{"formula": "cadmium oxyorthosilicate", "sg": "P4/nmm", "case": "native O interstitial", "xc": "r²SCAN with HSE06 band edges", "(+1/0) thermodynamic transition level above the valence band edge [eV]": 1.19, "(+1/0) thermodynamic transition level below the conduction band edge [eV]": 1.32}
{"formula": "IrP₃O₉ (010)", "sg": "P-1", "case": "outermost layer a half layer of O, subsurface a half layer of Ir, a half layer of O and O, from the bulk band edges", "xc": "HSE06", "EA [eV]": 4.27}
{"formula": "CoKCs₂F₆ (001)", "sg": "Immm", "case": "outermost layer KCoF₄, subsurface F, from the bulk band edges", "xc": "r²SCAN+U", "EA [eV]": 4.58}
{"formula": "bismuthinite (bismuth sulphide)", "sg": "Pnma", "case": "(101) facet, outermost layer S, subsurface S", "xc": "r²SCAN+rVV10", "outward relaxation of surface S atoms relative to the slab center [angstrom]": -1.10}
{"formula": "Ba4SeS3", "sg": "Cmmm", "case": "interstitial Ba, in the growth that favours it most", "xc": "r²SCAN+rVV10 with HSE06 band edges", "remark": "further charges may be stable", "defect formation energy at mid-gap [eV]": 1.05}
{"formula": "V₄MgO₁₀", "sg": "P-1", "xc": "r²SCAN+U", "cell volume per atom [Å³ per atom]": 12.1}
{"formula": "Co₅Sr₆O₁₅ (001)", "sg": "C2", "case": "outermost layer O, subsurface SrCo, from the bulk band edges", "xc": "r²SCAN+U", "EA [eV]": 3.08}
{"formula": "Ca3AsCl3", "sg": "Pm-3m", "case": "S on Cl's site", "xc": "r²SCAN+rVV10 with HSE06 band edges", "remark": "further charges may be stable", "no. of unpaired e⁻ (charge 0)": 1, "no. of unpaired e⁻ (charge -1)": 0.00}